CCSD(T)//ωB97X-D3(BJ) gives gaseous MoFCl2 (name: dichlorofluoromolybdenum) (remark: not checked against measurements) a VIE of 9.35 eV, an adiabatic ionization potential of 9.11 eV, an EA (vertical) of 1.43 eV, an adiabatic electron affinity (EA_a) of 2.15 eV and an E(neutral) − E(anion) at the anion's equilibrium geometry of 2.93 eV.
CCSD(T)//ωB97X-D3(BJ) gives gaseous AlH3(CO) (name: carbonyltrihydridoaluminium) (remark: not checked against measurements) a VIE of 10.89 eV, an AIE (cation is a loosely bound fragment complex) of 8.98 eV, an adiabatic electron affinity (EA_a) of 0.63 eV and an E(neutral) − E(anion) at the anion's equilibrium geometry of 1.52 eV.
B2GP-PLYP-D3(BJ)//ωB97X-D3(BJ) gives gaseous TiCl4(NH3) (name: amminetetrachlorotitanium) (remark: not checked against measurements) a VIE of 10.80 eV, an adiabatic ionization potential of 9.83 eV, an EA (vertical) of 1.89 eV, an adiabatic electron affinity (EA_a) of 2.43 eV and an E(neutral) − E(anion) at the anion's equilibrium geometry of 2.80 eV.
r²SCAN-D4//ωB97X-D3(BJ) predicts that gaseous ZnMe(OPh) (name: methyl(phenoxo)zinc) (remark: not checked against measurements) has a VIE of 7.72 eV, an adiabatic ionization potential of 7.49 eV, an adiabatic electron affinity (EA_a) of 0.37 eV and an E(neutral) − E(anion) at the anion's equilibrium geometry of 1.62 eV.
ωB97M-V//ωB97X-D3(BJ) gives gaseous Si(O)H (name: hydridooxosilicon) (remark: not checked against measurements) a VIE of 9.74 eV, an adiabatic ionization potential with rearrangement of the cation of 6.01 eV, an EA (vertical) of 1.78 eV, an adiabatic electron affinity (EA_a) of 2.03 eV and an E(neutral) − E(anion) at the anion's equilibrium geometry of 2.14 eV.
ωB97M-V//ωB97X-D3(BJ) gives gaseous MoCp(CO)(NO) (name: carbonyl(cyclopentadienyl)(nitrosyl)molybdenum) (remark: not checked against measurements; the double hybrid and the other functionals disagree) a VIE of 7.19 eV and an adiabatic ionization potential of 6.91 eV.
PBE0-D3(BJ)//ωB97X-D3(BJ) predicts that gaseous GaH(NH3) (name: amminehydridogallium) (remark: not checked against measurements) has a VIE of 7.22 eV and an adiabatic ionization potential of 6.91 eV.
PBE0-D3(BJ)//ωB97X-D3(BJ) gives gaseous SiF2I2 (name: difluorodiiodosilane) a VIE of 9.76 eV and an adiabatic ionization potential of 9.66 eV.
CCSD(T)//ωB97X-D3(BJ) predicts that gaseous GaBrI (name: bromoiodogallium) (remark: not checked against measurements) has a VIE of 8.43 eV, an adiabatic ionization potential of 7.55 eV and an adiabatic electron affinity (EA_a) of 3.18 eV.
ωB97M-V//ωB97X-D3(BJ) gives gaseous Si(CH2SiMe3)Cl3 (name: trichloro(trimethylsilylmethyl)silane) (remark: not checked against measurements) a VIE of 10.50 eV, an adiabatic ionization potential of 9.46 eV and an E(neutral) − E(anion) at the anion's equilibrium geometry of 2.51 eV.
ωB97M-V//ωB97X-D3(BJ) predicts that gaseous AlH2(NiPr2) (name: (diisopropylamido)dihydridoaluminium) has a VIE of 8.14 eV.
r²SCAN-D4//ωB97X-D3(BJ) predicts that gaseous SnMe2Cl2 (name: dichlorodimethyltin) (remark: not checked against measurements) has a VIE of 9.84 eV, an adiabatic ionization potential of 9.47 eV, an adiabatic electron affinity (EA_a) of 1.25 eV and an E(neutral) − E(anion) at the anion's equilibrium geometry of 2.79 eV.